Simulation summary

Q: What does GFN1-xTB (tight binding) give for CuBr in No. 186?
A: The ΔE (vs. Pa-3 phase) is -72.09 meV per atom.

Q: What does AM05 give for fluorite MgF2 in No. 225 (remark: doubtful: it includes the strain energy of another functional's geometry)?
A: The ΔE (vs. Pa-3 phase) is 83.04 meV per atom.